cubic ZnCoMn$_2$ (110) surface [#216], film thickness 8.0 Å
functional: HSE06
remark: doubtful
E$_{vac}$ − E$_F$: 4.07 eV

Co2FeAl [Fm-3m], Ga substituting for Al, 1 in 8
functional: r2SCAN+rVV10
N(E) within ~0.4 eV of E$_F$: 0.380 states/eV per atom
spin polarization ratio near the Fermi energy: -3.47 %
net spin magnetic moment per cell: 40.36 μ_B
maximum local spin moment: 2.946 μ_B

Hf2NbAl [Cmcm], (010) surface, 14.8 Å film
functional: HSE06
computed E$_{gap}$: 0.00 eV

rhombohedral ordered In$_{0.2}$Ga$_{0.2}$Al$_{0.6}$Sb (11-20) surface [#160], film thickness 6.6 Å
functional: HSE06
computed direct gap E$_g$,dir: 0.803 eV

monoclinic V$_2$Ni$_2$O$_7$ [#15]
functional: HSEsol
remark: not the ground state
net magnetization: 0.36 Bohr magnetons per atom

alpha-As$_2$Se$_3$, point defect Sb$_{\mathrm{Se}}$ (site 2 of 3), sublattice concentration 1/24
functional: DD-RSH-CAM
computed largest energy gap near the Fermi level: 1.111 eV
computed HOMO-LUMO energy gap ΔE$_{HL}$: 1.111 eV
net spin magnetic moment per cell: 1 μ_B
maximum local spin moment: 0.500 μ_B
experimental value: undoped As2Se3 (P21/c): band gap 2.1 eV (crystalline)

RhPd4Pt4 [Cm]
functional: HISS
N(E) within ~0.4 eV of E$_F$: 1.004 states/eV per atom

orthorhombic Cd$_3$PbSe$_2$Te$_2$ (010) surface [#38], film thickness 15.1 Å
functional: MS-PBEl
ionization potential: 5.12 eV

MgSc2Hf [P4/mmm], (110) surface, 4.5 Å film
functional: GGA-PBEsol
specific surface energy: 1.24 J m⁻²

hexagonal PuLa$_3$Br$_{12}$ [#174]
functional: r²SCAN
remark: doubtful: it includes the strain energy of another functional's geometry
enthalpy of formation: -2.34 eV per atom

hexagonal CaO (10-11) surface [#194], film thickness 8.3 Å
functional: HSE06
ionization potential: 6.03 eV

orthorhombic Ir$_7$Fe$_5$ [#65]
functional: r²SCAN
remark: not the ground state
lattice parameter a: 5.372 Å
lattice parameter b: 16.02 Å
lattice constant c: 3.757 Å
density ρ: 16.69 g/cc
average distance from each atom to its closest neighbor: 2.634 Å
average distance d$_{avg}$ from Fe to the 12 nearest atoms: 2.661 Å